Calculated properties

A Hf vacancy in HfSiO4 in I41/amd (net spin 2 μB at charge +2 and 1 μB at charge +1, in a metastable form at charge +1) was studied in DD-r2SCAN (remark: such values missed their lab check), where its FWHM at 0 K of the luminescence from electron capture by a centre of charge +2 equals 0.60 eV.
Within HISS, a Sb-vacancy complex in diamond-cubic Ge (net spin 1 μB at charge 0 and 2 μB at charge -1) (remark: the spin is unsure; such values missed their lab check) is found to have a FWHM at 0 K of the luminescence from electron capture by a centre of charge 0 of 0.07 eV.
H at an interstitial site in HfO2 in Pca21 (net spin 1 μB at charge 0 and 0 μB at charge -1, in a metastable form at charge 0) was studied in r2SCAN (remark: one charge is never the lowest (negative U); such values missed their lab check), where its FWHM at 0 K of the luminescence from electron capture by a centre of charge 0 equals 0.64 eV.
An Os substitutional on Si in beta-Si3N4 (net spin 1 μB at charge -1 and 0 μB at charge -2, in a metastable form at charge -1) was studied in r2SCAN (remark: one charge is never the lowest (negative U); the spin is unsure; such values missed their lab check), where its FWHM at 0 K of the luminescence from electron capture by a centre of charge -1 equals 0.49 eV and its 0 K emission peak width (FWHM) for capture of a VBM hole by the -2 charge state equals 0.45 eV.
Within HSE06, a Si vacancy in zinc-blende SiGe (an ordered alloy, net spin 3 μB at charge -1 and 2 μB at charge -2) (remark: the spin is unsure; such values missed their lab check) is found to have a FWHM at 0 K of the luminescence from electron capture by a centre of charge -1 of 0.05 eV and a 0 K emission peak width (FWHM) for capture of a VBM hole by the -2 charge state of 0.11 eV.
Within HSE06, a Te substitutional on O in m-ZrO2 (on the O site with 4 Zr neighbours at a mean 2.21 Å, net spin 1 μB at charge +5 and 0 μB at charge +4, in a metastable form at charge +5) (remark: it has rearranged away from the named sites; one charge is never the lowest (negative U); an unsure charge correction; such values missed their lab check) is found to have a FWHM at 0 K of the luminescence from electron capture by a centre of charge +5 of 0.51 eV.
W on Ga's site in β-Ga2O3 in C2/m (on the Ga site with 6 O neighbours at a mean 2.00 Å, net spin 1 μB at charge +2 and 2 μB at charge +1) was studied in HISS (remark: the host also self-traps holes; such values missed their lab check), where its 0 K emission peak width (FWHM) for capture of a VBM hole by the +1 charge state equals 0.57 eV.
Within DD-r2SCAN, a Pt substitutional on Ga in α-GaN (net spin 2 μB at charge -1 and 1 μB at charge -2) (remark: such values missed their lab check) is found to have a 0 K emission peak width (FWHM) for capture of a VBM hole by the -2 charge state of 0.34 eV.
Within DD-r2SCAN, Zn on Si's site next to interstitial Fe in diamond cubic Si in Fd-3m (net spin 4 μB at charge 0 and 3 μB at charge -1) (remark: such values missed their lab check) is found to have a FWHM at 0 K of the luminescence from electron capture by a centre of charge 0 of 0.10 eV and a 0 K emission peak width (FWHM) for capture of a VBM hole by the -1 charge state of 0.09 eV.
A Tc substitutional on Si in 4H-SiC in P63mc (on the quasi-cubic site of Si, net spin 2 μB at charge +1 and 1 μB at charge 0) was studied in HISS (remark: such values missed their lab check), where its FWHM at 0 K of the luminescence from electron capture by a centre of charge +1 equals 0.34 eV and its 0 K emission peak width (FWHM) for capture of a VBM hole by the 0 charge state equals 0.35 eV.
Within HISS, a Pd substitutional on Si in low quartz (SiO2) (net spin 1 μB at charge -1 and 0 μB at charge -2, in a metastable form at charge -1) (remark: a lower state was found; such values missed their lab check) is found to have a FWHM at 0 K of the luminescence from electron capture by a centre of charge -1 of 0.57 eV and a 0 K emission peak width (FWHM) for capture of a VBM hole by the -2 charge state of 0.59 eV.
Within DD-r2SCAN, a Hf substitutional on Al in alpha-Al2O3 (net spin 0 μB at charge -1 and 1 μB at charge -2) (remark: such values missed their lab check) is found to have a 0 K emission peak width (FWHM) for capture of a VBM hole by the -2 charge state of 0.70 eV.